SiO2 on Si(110), Si atom (bonded to 1 O at 1.65 Å and 3 Si at 2.35 to 2.39 Å; 1.0 Å into the Si from the interface) in a stack | hybrid DFT (HSE06) (remark: one small model of the interface) | ground-state IAO charge of Si 0.51 e